Calculated properties

* monoclinic hafnia (P21/c, monoclinic), La(Hf)-In(Hf) complex, charge -1, spin 1/2, about C1 symmetry, nucleus: Hf with 7 O at 2.05 to 2.21 Å, 2.18 Å from the atom with the most spin: PBEsol on HSE06 geometries (remark: this charge is never the stable one) Voronoi spin population of the atom -0.005 electrons